Computed values

1. Sr3Cu3Mn2O4S3 (P2), element: Cu, temperature: 600, vacancies: 0: PET-OMat corrected by r2SCAN, by classical dynamics base-10 logarithm of the tracer self-diffusion coefficient of copper at 600 K with no defects introduced (value or upper bound) -5.15 log₁₀ of cm²/s
2. Nb2MoCN2 (Amm2), (019) surface plane: DFT (PBEsol) surface energy σ 3.18 J/m²